Calculated properties

Formula, Symmetry, System, Method, Remark, Result
Ir, Fm-3m, "unsupported (111) film with a thickness of 1.78 nm, made, slab of 8 atomic layers, ordered N adlayer (7.8 atoms/nm²) on the top surface, 300 K, transport along [1-21]", DFT-r2SCAN, not checked against measurements; the adsorbed layer is unstable against desorbing as molecules, ballistic conductance per width (Fermi level shifted by -0.2 eV) 34.4 G₀/nm; ballistic conductance per width (Fermi level shifted by -0.1 eV) 34.6 G₀/nm; ballistic conductance per width (Fermi level shifted by +0.1 eV) 33.6 G₀/nm; ballistic conductance per width (Fermi level shifted by +0.2 eV) 34.4 G₀/nm
Mo, Im-3m, "unsupported (111) film with a thickness of 1.37 nm, made, conduction along [10-1] at 300 K, 15 atomic planes thick", PBEsol on rescaled r²SCAN geometries, not checked against measurements, ballistic conductance per width (Fermi level shifted by -0.2 eV) 11.4 G₀/nm; ballistic conductance per width (Fermi level shifted by -0.1 eV) 9.37 G₀/nm; ballistic conductance per width (Fermi level shifted by +0.1 eV) 8.47 G₀/nm; ballistic conductance per width (Fermi level shifted by +0.2 eV) 7.47 G₀/nm
WSi2 (tungsten silicide), I4/mmm, "unsupported (101) film with a thickness of 0.59 nm, made, atomic layers: 6, termination: Si on W (both faces), unrelaxed first interlayer spacing: 0.99 Å, temperature: 300 K, current direction: [010]", RPBE on rescaled r²SCAN geometries, not checked against measurements, ballistic conductance per width (Fermi level shifted by -0.2 eV) 6.29 G₀/nm; ballistic conductance per width (Fermi level shifted by -0.1 eV) 6.84 G₀/nm; ballistic conductance per width (Fermi level shifted by +0.1 eV) 4.70 G₀/nm; ballistic conductance per width (Fermi level shifted by +0.2 eV) 3.27 G₀/nm
MoP, P-6m2, "free-standing 1.78 nm thick (11-20) film, 11 atomic layers, 300 K, current along [1-100]", PBEsol + non-self-consistent spin-orbit coupling on rescaled r²SCAN geometries, not checked against measurements; functionals differ widely on its moments, ballistic conductance per width 8.24 G₀/nm; ballistic conductance per cross-sectional area 0.361 ×10¹⁵ S/m²; ratio to the bulk's ballistic conductance per area 0.583; ratio to the bulk's conductivity (at the same constant relaxation time) 0.246
NiSi, Pnma, "free-standing 0.5 nm thick (010) film, 3 atomic layers, 300 K, current along [100]", RPBE on rescaled r²SCAN geometries, not checked against measurements, ballistic conductance per width (Fermi level shifted by -0.2 eV) 4.28 G₀/nm; ballistic conductance per width (Fermi level shifted by -0.1 eV) 3.73 G₀/nm; ballistic conductance per width (Fermi level shifted by +0.1 eV) 4.18 G₀/nm; ballistic conductance per width (Fermi level shifted by +0.2 eV) 4.91 G₀/nm
Ti-Al compound TiAl, P4/mmm, "unsupported (110) film with a thickness of 0.7 nm, made, indices of the four-atom cell, 5 atomic layers, both faces Al-terminated, 300 K, current along [1-10]", RPBE on rescaled r²SCAN geometries, not checked against measurements; functionals differ widely on its moments, ballistic conductance per width 7.97 G₀/nm; ballistic conductance per cross-sectional area 0.869 ×10¹⁵ S/m²; ratio to the bulk's ballistic conductance per area 1.03; ratio to the bulk's conductivity (at the same constant relaxation time) 1.02; share of the ballistic conductance in the majority spin channel 54 %
PtAl, P213, "free-standing 0.49 nm thick (100) film, 4 atomic layers, both faces Al/Pt-terminated and cut 0.92 Å above the next Al/Pt layer, 300 K, current along the more conductive in-plane <100> axis", DFT-r2SCAN, not checked against measurements, ballistic conductance per width (Fermi level shifted by -0.2 eV) 5.65 G₀/nm; ballistic conductance per width (Fermi level shifted by -0.1 eV) 5.13 G₀/nm; ballistic conductance per width (Fermi level shifted by +0.1 eV) 4.35 G₀/nm; ballistic conductance per width (Fermi level shifted by +0.2 eV) 4.38 G₀/nm
Ni-Al compound NiAl, Pm-3m, "unsupported (110) film with a thickness of 0.2 nm, made, 1 monolayer, 300 K, transport along [001]", RPBE on rescaled r²SCAN geometries, not checked against measurements, ballistic conductance per width (Fermi level shifted by -0.2 eV) 3.06 G₀/nm; ballistic conductance per width (Fermi level shifted by -0.1 eV) 2.39 G₀/nm; ballistic conductance per width (Fermi level shifted by +0.1 eV) 2.24 G₀/nm; ballistic conductance per width (Fermi level shifted by +0.2 eV) 2.32 G₀/nm
MoSi2 (molybdenum silicide), I4/mmm, "unsupported (001) film with a thickness of 0.78 nm, made, atomic layers: 6, termination: Si on Mo (both faces), unrelaxed first interlayer spacing: 1.29 Å, temperature: 300 K, current direction: [010]", PBEsol on rescaled r²SCAN geometries, not checked against measurements; very sensitive to the Fermi level, ballistic conductance per width 4.19 G₀/nm; ballistic conductance per cross-sectional area 0.416 ×10¹⁵ S/m²; ratio to the bulk's ballistic conductance per area 3.53; ratio to the bulk's conductivity (at the same constant relaxation time) 2.62
W, Im-3m, "unsupported (110) film with a thickness of 0.45 nm, made, conduction along [1-1-1] at 300 K, 2 atomic planes thick", RPBE on rescaled r²SCAN geometries, not checked against measurements, ballistic conductance per width (Fermi level shifted by -0.2 eV) 8.32 G₀/nm; ballistic conductance per width (Fermi level shifted by -0.1 eV) 8.33 G₀/nm; ballistic conductance per width (Fermi level shifted by +0.1 eV) 8.46 G₀/nm; ballistic conductance per width (Fermi level shifted by +0.2 eV) 8.36 G₀/nm
Ru, P63/mmc, "unsupported (10-10) film with a thickness of 0.7 nm, made, 6 atomic layers, both surfaces Ru-terminated and cleaved 0.78 Å above the next layer, T = 300 K, transport along [1-210]", PBEsol + non-self-consistent spin-orbit coupling on rescaled r²SCAN geometries, not checked against measurements; functionals differ widely on its moments, ballistic conductance per width (Fermi level shifted by -0.2 eV) 14.3 G₀/nm; ballistic conductance per width (Fermi level shifted by -0.1 eV) 15.7 G₀/nm; ballistic conductance per width (Fermi level shifted by +0.1 eV) 14.4 G₀/nm; ballistic conductance per width (Fermi level shifted by +0.2 eV) 13.7 G₀/nm
Mo2N (molybdenum nitride), I41/amd, "unsupported (100) film with a thickness of 0.43 nm, made, conduction along [001] at 300 K, 2 atomic planes thick", PBEsol on rescaled r²SCAN geometries, not checked against measurements, ballistic conductance per width (Fermi level shifted by -0.2 eV) 4.47 G₀/nm; ballistic conductance per width (Fermi level shifted by -0.1 eV) 5.31 G₀/nm; ballistic conductance per width (Fermi level shifted by +0.1 eV) 5.14 G₀/nm; ballistic conductance per width (Fermi level shifted by +0.2 eV) 5.06 G₀/nm